the reaction CH3C(CH)C(CH2)CH3* + O* → CH3C(C)C(CH2)CH3* + OH* on Ru(10-15) by r2SCAN+rVV10//rev-vdW-DF2 (remark: not checked against measurements) -> reaction energy with each species adsorbed separately -0.44 eV
AlHF* → AlH* + F* on Mo(110) by RPBE//rev-vdW-DF2 (remark: this method puts whole depositions too far uphill) -> reaction energy with each species adsorbed separately 1.00 eV